the gas-phase dissociative ionization e⁻ + SnMe3Ph → SnMe2Ph⁺ + CH3 + 2 e⁻ was studied in B2GP-PLYP-D3(BJ)//ωB97X-D3(BJ) (remark: not checked against measurements), where its thermochemical threshold energy at 0 K equals 8.95 eV. Within hybrid DFT (HSE06), a Si dangling bond (backed by two O and one Ge) with added OH near the interface of SiO2 on Ge(001) (1.1 Å into the amorphous SiO2 from interface 2) (remark: one site in one model) is found to have a net spin moment (charge state 0) of 0.00 μB. The vacancy-hydrogen pair (V_O–H_i) in zircon-type HfSiO4 (charge -2, spin 1/2, about C1 symmetry, nucleus: Hf with 1 H at 1.86 Å and 6 O at 2.20 to 2.64 Å, with the most spin) was studied in hybrid DFT (HSE06) (remark: hardly checked against measurements for such a metal; the orbital term is left out, and may be large; the isotropic part lacks core polarization), where its principal ¹⁷⁷Hf hyperfine value (smallest in size) equals -24.7 MHz, its principal ¹⁷⁷Hf hyperfine value (middle in size) equals -39.7 MHz and its principal ¹⁷⁷Hf hyperfine value (largest in size) equals -60.0 MHz. An In atom (bonded to 6 O; 3.59 Å from the defect) at interstitial H (charge -1; as H on metal; nearest metals Zn at 1.7 Å, In at 2.0 Å, Zn at 3.0 Å, In at 3.0 Å and Zn at 3.5 Å) in amorphous 2:1:3 indium-gallium-zinc oxide was studied in DFT (r2SCAN) (remark: not checked against measurements; a learned potential made the glass; usually not the lowest form at this charge; without the cell's charged background, about 0.2 eV higher per unit of positive charge; with the core hole its sign may differ), where its initial-state In 1s binding-energy shift (relative to its element's mean in the defect-free film) equals 0.24 eV and its initial-state In 1s binding-energy shift (relative to the same atom without the defect) equals -0.04 eV.